| Formula | Space group | Method | Result | experiment |
|---|---|---|---|---|
| tetragonal YSn2Bi | P4/mmm, No. 123 | r²SCAN+rVV10 | reflectance (λ = 450 nm) 69 %; reflectance (λ = 550 nm) 70 %; reflectance (λ = 633 nm) 70 %; reflectance (λ = 650 nm) 70 % | - |
| tetragonal LaIrP | I4_1md, No. 109 | r2SCAN | B_0 138 GPa | - |
| monoclinic Ba2Cu2ThTe5 | C2/m, No. 12 | r²SCAN+rVV10 shifted to the HSE06 gap | refractive index extrapolated to infinite wavelength 2.96; optical dielectric constant 8.76; n at 589 nm 3.49; birefringence in the long-wavelength limit 0.177; birefringence at 589 nm 0.470; direct absorption onset at α = 1 μm⁻¹ 1.03 eV | - |
| trigonal ordered MgTe0.8Se0.2 | P3m1, No. 156 | r²SCAN+rVV10 | band gap pressure coefficient 37.4 meV/GPa; calculated band-gap deformation potential dE_g/d ln V -1.50 eV; calculated dE_g^dir/d ln V -1.50 eV; K 40.1 GPa | - |
| wurtzite indium arsenide | - | r²SCAN+rVV10 shifted to the HSE06 gap | refractive index extrapolated to infinite wavelength 3.38; optical dielectric constant 11.4; n at 589 nm 3.61; birefringence in the long-wavelength limit 0.015; birefringence at 589 nm 0.030; direct absorption onset at α = 1 μm⁻¹ 0.58 eV | InAs (F-43m): refractive index = 3.5 (at 4000 nm); InAs (cubic, F-43m): electronic permittivity = 12.3 |
| Mg3HfAu4 | P4/mmm | r2SCAN | N(E_F) with SOC 0.39 per eV per atom | - |
| monoclinic Li4RhGeO6 | C2, No. 5 | r2SCAN | effective mass of electrons 18.00 mₑ | - |
| YNiBi | P63mc | r2SCAN | Y 4d PDOS at E_F (states/eV/Y atom) 0.12; Ni 3d PDOS at E_F (states/eV/Ni atom) 0.072; Bi 6s PDOS at E_F (states/eV/Bi atom) 0.004; Bi 6p PDOS at E_F (states/eV/Bi atom) 0.040 | - |
| orthorhombic Y2CoPt | Pmc2_1, No. 26 | r2SCAN | shortest Co–Pt bond length 2.59 angstrom; shortest Y–Co bond length 2.93 angstrom; shortest Y–Pt bond length 2.94 angstrom | - |
| monoclinic CaLa6Mg2 | C2/m, No. 12 | r2SCAN | volume dependence of the magnetic moment, ∂ln m/∂ln V 2.87; K 26.4 GPa | - |
| orthorhombic Ca2SnGeN4 | Pmn2_1, No. 31 | r2SCAN | principal component of the electric field gradient at the calcium site -4.63 ×10²¹ V/m²; (V_xx − V_yy)/V_zz at the Ca site 0.25; abs(C_Q) for Ca 4.57 MHz; maximum calcium nuclear quadrupole resonance (NQR) frequency 0.973 MHz; principal component of the electric field gradient at the tin site -6.61 ×10²¹ V/m²; (V_xx − V_yy)/V_zz at the Sn site 0.41 | - |
| tetragonal TmCu2Ge2 | I4/mmm, No. 139 | r2SCAN | plasma frequency ω_p 4.73 eV; √⟨v_F²⟩ 8.47 ×10⁵ m/s; bulk resistivity × electron mean free path 19.4 ×10⁻¹⁶ Ω m²; minimum unscreened plasma frequency 4.25 eV; Drude plasma energy (maximum over directions) 4.96 eV; ρλ along the most favorable axis 18.9 ×10⁻¹⁶ Ω m² | - |
| orthorhombic Ba2MnSe3 | Pnma, No. 62 | r²SCAN+rVV10 | energy above the hull (EAH) 0.0 meV atom⁻¹; cohesive energy of the solid 4.61 eV/atom; theoretical density 5.22 g/cm3 | - |
| monoclinic KBiO2 | C2/c, No. 15 | r2SCAN | effective mass of electrons 0.61 mₑ | - |
| monoclinic Ba2CaMg2 | P2_1/m, No. 11 | r2SCAN | plasma frequency ω_p 1.73 eV; √⟨v_F²⟩ 2.70 ×10⁵ m/s; bulk resistivity × electron mean free path 48.6 ×10⁻¹⁶ Ω m²; minimum unscreened plasma frequency 1.43 eV; Drude plasma energy (maximum over directions) 1.94 eV; ρλ along the most favorable axis 38.7 ×10⁻¹⁶ Ω m² | - |
| monoclinic La5BiS4 | C2/m, No. 12 | r²SCAN+rVV10 | wavelength of the reflectance dip 610 nm; reflectance at the dip 17 % | - |
| orthorhombic CsBiCdTe3 | Cmcm, No. 63 | r²SCAN+rVV10 | electron effective mass m_e* along the c direction 0.055 mₑ; m_e* along a 1.2 mₑ; electron effective mass along [010] 33 mₑ | - |
| Ra2CuV2F12 | P1 | r²SCAN+U | largest magnetic moment from the spin density integrated over an atomic sphere 1.50 Bohr magnetons | - |
| monoclinic Cs3Cu3Ta2S8 | C2, No. 5 | r²SCAN+rVV10 | 5p-projected electron count per Cs site in the occupied bands 6.0; Cs 5p-band center vs. VBM (occupied states) -8.11 eV; 3d-projected electron count per Cu site in the occupied bands 9.7; Cu 3d-band center vs. VBM (occupied states) -1.88 eV; 5d-projected electron count per Ta site in the occupied bands 3.8; 3p-projected electron count per S site in the occupied bands 4.8 | - |
| orthorhombic La2Ir2Al | Cmce, No. 64 | r2SCAN | plasma frequency ω_p 3.20 eV; √⟨v_F²⟩ 3.32 ×10⁵ m/s; bulk resistivity × electron mean free path 17.3 ×10⁻¹⁶ Ω m²; minimum unscreened plasma frequency 2.72 eV; Drude plasma energy (maximum over directions) 3.81 eV; ρλ along the most favorable axis 13.1 ×10⁻¹⁶ Ω m² | - |
| tetragonal La2Ir3PtGa4 | P-4m2, No. 115 | r2SCAN | wavelength of the reflectance dip 610 nm; reflectance at the dip 48 % | - |
| RuSn2 | I4/mcm | r2SCAN | Im ε_inter at ħω = 3 eV 13; Im ε_inter at ħω = 5 eV 16 | - |
| monoclinic Ba3In2Te6 | C2/c, No. 15 | r²SCAN+rVV10 | calculated energy gap 1.70 eV | - |
| tetragonal CaMgAu2Al | I-4m2, No. 119 | r2SCAN | formation energy from the elements -0.66 eV/atom | - |
| orthorhombic Rb3PbCl5 | Pnma, No. 62 | r²SCAN+rVV10 shifted to the HSE06 gap | RI at 589 nm (along a) 1.78; refractive index n_b at 589 nm 1.81; c-axis refractive index at 589 nm 1.80 | - |
| La4AgSnO | Cmcm | r2SCAN | 400–700 nm absorption cross section per volume of a sphere in water in the small-particle limit 24 μm²/μm³; 700–1350 nm absorption cross section per volume of a sphere in water in the small-particle limit 6.5 μm²/μm³ | - |
| rhombohedral La6CoNiAg2 | R-3, No. 148 | r2SCAN | magnetization M 0.00 μB per atom | - |
| tetragonal La4Ni3Sb8 | P-4m2, No. 115 | r²SCAN+rVV10 | Im ε_inter at ħω = 3 eV 10; Im ε_inter at ħω = 5 eV 9.1 | - |
| monoclinic Tl3YBi2S6 | C2/m, No. 12 | r²SCAN+SOC | hole-band spin splitting 0.00 meV; k-linear spin-splitting coefficient of the valence band 0.00 eV Å; magnitude of the conduction-band spin splitting 0.00 meV; spin-splitting parameter α of the conduction band 0.00 eV Å | - |
| orthorhombic Sr3FeN3 | Cmcm, No. 63 | r2SCAN | band gap pressure coefficient -4.6 meV/GPa; calculated band-gap deformation potential dE_g/d ln V 0.35 eV; calculated dE_g^dir/d ln V 0.35 eV; volume dependence of the magnetic moment, ∂ln m/∂ln V 0.27; K 76.0 GPa | - |
| orthorhombic BaZn2(BO3)2 | P2_12_12_1, No. 19 | r2SCAN | band gap pressure coefficient 42.4 meV/GPa; calculated band-gap deformation potential dE_g/d ln V -3.10 eV; calculated dE_g^dir/d ln V -3.78 eV; K 73.3 GPa | - |
| tetragonal PrIrIn5 | P4/mmm, No. 123 | r2SCAN | B_0 80 GPa | - |